Computed values

clean Ru(0001), reaction [C5H6O2]H* + Hf(NMe2)4 → [C5H6O2]Hf(NMe2)3* + HNMe2 (Hf(NMe2)4 = tetrakis(dimethylamido)hafnium) at a full inhibitor layer of acetylacetone (enol) (bound by Hacac → C5H7O2* + ½ H2; 2.5 per nm²), less one molecule per cell,, A = 1.57 nm², P = 10 Pa | transition-state theory on rev-vdW-DF2//r2SCAN+rVV10 (remark: not checked against measurements; a higher saddle may lie on the way; an unconfirmed saddle; the separated products may be too high; with estimated vibrations) | log10 of the net rate per site in s⁻¹, ignoring competing reactions (150 °C): 1.1 | log10 of the net rate per site in s⁻¹, ignoring competing reactions (250 °C): -0.4 | log10 of the net rate per site in s⁻¹, ignoring competing reactions (350 °C): -1.4
amorphous InGaZnO4 (cooled at 3 K/ps), In atom (neighbours O at 2.09, 2.09, 2.13, 2.14 and 2.21 Å; nearest metal Ga at 3.04 Å; 5.07 Å from the defect) at an O vacancy (charge +1; the missing O was bonded to 3 In and 1 Zn; nearest metals In at 2.1 Å, Zn at 2.2 Å, In at 2.6 Å, In at 3.1 Å and In at 3.3 Å) | HSE06 on r2SCAN geometries (remark: a learned potential made the glass; it may ionize in a larger cell; this form is never the stable one in HSE06) | net s spin on the atom (in its PAW sphere): 0.010 electrons | net p spin on the atom (in its PAW sphere): 0.003 electrons | net d spin on the atom (in its PAW sphere): 0.001 electrons
c-In$_{2}$O$_{3}$, Co incorporated on the In sublattice ($\mathrm{Co_{In}}$), charge 0, spin 2, on the In site with 6 O at a mean 2.18 Å, about S6 symmetry, nucleus: O with 1 Co at 2.06 Å and 3 In at 2.16 to 2.23 Å, 2.06 Å from the atom with the most spin, mean of 6 alike | HSE06 | isotropic ¹⁷O hyperfine coupling a: -12.4 MHz | axial ¹⁷O hyperfine coupling b (A∥ = a + 2b): -4.27 MHz | net spin on the atom (in its Voronoi cell): 0.114 electrons | net s spin on the atom (in its PAW sphere): 0.006 electrons | net p spin on the atom (in its PAW sphere): 0.095 electrons
hydroxylated α-cristobalite SiO$_{2}$(101) (single silanols, 4.9 OH/nm²), adsorbed product of the step In-O-H* + HfCl4 → In-O-HfCl3* + HCl (earlier: InMe3 binds at O-H and loses Me as CH4, then H2O replaces the grafted group's Me with OH, releasing CH4 (twice)), θ = 0.61 nm⁻² | r2SCAN on r2SCAN+rVV10 geometries (remark: the product may have lower forms) | shift of the vacuum level by the adsorbate (relative to the adsorbate-free surface): 0.25 eV